First-principles data

PBE0-D3(BJ) on r2SCAN+rVV10 geometries predicts that one Xe atom in vitreous SiO₂ (at the bottleneck of one simulation cell, within a ring of 7 Si and 7 O, centered 2.19 Å from the nearest atom of the unperturbed glass, shortest contact Xe···O 2.71 Å) (remark: not checked against measurements; a learned potential made the glass) has a permeation barrier (highest point on the lowest-barrier path through the glass, relative to the free gas) of 2.59 eV and an activation energy for diffusion, from the most stable site to the top of the easiest path through the glass of 2.64 eV.
r2SCAN+rVV10 predicts that one H2O molecule in Si₂₇C₁₈O₄₅H₅₄ supercell representing low-k OSG (SiCOH) with 2 terminal methyls per 3 Si (one cell, at the bottleneck, ring composition Si7O7, d(center–nearest atom, pristine glass) = 2.22 Å, contact d_min = 1.95 Å (H···H)) (remark: not checked against measurements; the glass is a bond-switching model; a lower path may be missing) has a permeation barrier (highest point on the lowest-barrier path through the glass, relative to the free gas) of 0.03 eV, an activation energy for diffusion, from the most stable site to the top of the easiest path through the glass of 0.53 eV and a zero-point energy correction to the permeation barrier of 0.08 eV.